Calculated properties

Y3Ge5 (space group Fdd2) by DFT-r2SCAN → shear modulus 46 GPa, Young's modulus 116 GPa
TiMn2Ga5 (space group I4/mmm) by DFT-r2SCAN → density 7.19 g/cm³, energy above competing phases 10 meV/atom, cohesive energy 3.47 eV/atom, states at Fermi level 0.32 per eV per atom
MnFe2Co4Ge (space group I4/mmm) by DFT-r2SCAN → magnetic moment 1.9 μB/atom
Ca3La3Pt4 (space group Amm2) by DFT-r2SCAN → volume 26 Å³/atom
Sr2BiO4 (space group Pbam), (130) face by DFT-r2SCAN → surface energy 0.6 J/m2
HfZr2Si2 (space group P4/mbm) by Ziman's formula (on r²SCAN's electron-phonon coupling, with PBEsol's spin-orbit correction) → rise of the phonon-limited resistivity with temperature at 300 K in r2SCAN, with any correction for spin-orbit coupling 0.373 % per K
Ti3Ga2N (space group P4132) by DFT-HSE06 → computed band gap 0.0 eV
PrRe4Si2 (space group Cmmm) by DFT-r2SCAN → volume 17 Å³/atom